Calculated properties

According to DFT (r2SCAN), Zr3SnO8 [P-43m, cubic] has a density of 6.40 g cm⁻³, an energy relative to the most stable decomposition products of 48 meV per atom and a cohesive energy (E_coh) of 6.79 eV atom⁻¹.
At the DFT (r2SCAN) level, CaPb3Se4 [Cmmm, orthorhombic] shows a density of 7.05 g cm⁻³, an energy relative to the most stable decomposition products of 14 meV per atom and a cohesive energy (E_coh) of 3.65 eV atom⁻¹.
According to DFT (r2SCAN), La3Ni2B2N3 [I4/mmm, tetragonal] has a density of 7.06 g cm⁻³, an energy relative to the most stable decomposition products of 12 meV per atom, a cohesive energy (E_coh) of 5.92 eV atom⁻¹ and an electronic density of states at the Fermi level N(EF) of 0.35 per eV per atom. Experimentally, La3Ni2B2N3 (I4/mmm) has a density of 6.942 g/cm³ (tetragonal, calculated from X-ray cell).
According to r2SCAN+rVV10, C2SO4F4 [P2_1/c, monoclinic] has a density of 2.33 g cm⁻³, an energy relative to the most stable decomposition products of 171 meV per atom and a cohesive energy (E_coh) of 4.50 eV atom⁻¹.
According to DFT (r2SCAN), Ta4NbRe3 [Pmmm] has a density of 17.25 g cm⁻³, an energy relative to the most stable decomposition products of 24 meV per atom, a cohesive energy (E_coh) of 8.01 eV atom⁻¹ and an electronic density of states at the Fermi level N(EF) of 0.38 per eV per atom.
At the r2SCAN+U level, YBiFe6(BO3)8 [P2, monoclinic] shows a density of 4.55 g cm⁻³ and an energy relative to the most stable decomposition products of 15 meV per atom.
According to r2SCAN+U, Ag3V4O12 [P2/c, monoclinic] has a density of 4.34 g cm⁻³ and an energy relative to the most stable decomposition products of 26 meV per atom.
According to r2SCAN+rVV10, Cu3VTe2Se2 [Cmm2] has a density of 5.88 g cm⁻³, an energy relative to the most stable decomposition products of 2 meV per atom and a cohesive energy (E_coh) of 3.86 eV atom⁻¹.
At the r2SCAN+D4 level, YSbSe3 [R3m, rhombohedral] shows a density of 5.34 g cm⁻³ and an energy relative to the most stable decomposition products of 55 meV per atom.
At the DFT (PBEsol) level, HfTaN2 [Pbcm, orthorhombic] shows a density of 14.77 g cm⁻³, an energy relative to the most stable decomposition products of 78 meV per atom and an electronic density of states at the Fermi level N(EF) of 0.30 per eV per atom.
According to r2SCAN+rVV10, InSbTe3 [R3m, rhombohedral] has a density of 6.40 g cm⁻³, an energy relative to the most stable decomposition products of 18 meV per atom and a cohesive energy (E_coh) of 2.85 eV atom⁻¹.
According to DFT (r2SCAN), Cu4TiS4 [I-42m, tetragonal] has a density of 4.63 g cm⁻³, an energy relative to the most stable decomposition products of -52 meV per atom and a cohesive energy (E_coh) of 4.29 eV atom⁻¹.
At the revTPSS level, Sc4CN [C2/m, monoclinic] shows a density of 3.44 g cm⁻³ and an electronic density of states at the Fermi level N(EF) of 0.48 per eV per atom.
According to DFT (r2SCAN), Hf5ZrON4 [Cm] has a density of 12.56 g cm⁻³, a cohesive energy (E_coh) of 7.26 eV atom⁻¹ and an electronic density of states at the Fermi level N(EF) of 0.335 per eV per atom.
According to DFT (r2SCAN), CuPN2 [I-42d] has a density of 5.33 g cm⁻³, an energy relative to the most stable decomposition products of 11 meV per atom and a cohesive energy (E_coh) of 4.48 eV atom⁻¹.
At the r2SCAN+rVV10 level, RuAsTe [P2_1/c, monoclinic] shows a density of 8.52 g cm⁻³, an energy relative to the most stable decomposition products of -51 meV per atom and a cohesive energy (E_coh) of 4.58 eV atom⁻¹. In experiments on it, the density is 8.58 g/cm³ (arsenopyrite type, 298 K, X-ray density).